{"compound": "5-atom Sb nanocluster on the (101) face of α-cristobalite SiO2 carrying 2.4 Me3SiO groups/nm² and 2.4 OH groups/nm²", "system": "lowest form found, unreacted with the surface", "method": "r2SCAN+rVV10", "remark": "this method missed its lab check; an atom lies within the surface", "binding energy per atom against free atoms (positive if bound) [eV]": 2.25, "energy to split into adsorbed clusters of 3 and 2 atoms [eV]": 2.40}